Computed values

trigonal YOF, Rh(Y) / DD-RSH-CAM / distance from the Rh atom to its nearest neighbour, O (charge +3): 1.73 Å / displacement of the Rh atom from the lattice site (charge +3): 0.25 Å / distance from the Rh atom to its nearest neighbour, O (charge +2): 1.79 Å / displacement of the Rh atom from the lattice site (charge +2): 0.31 Å / distance from the Rh atom to its nearest neighbour, O (charge +1): 1.87 Å / displacement of the Rh atom from the lattice site (charge +1): 0.30 Å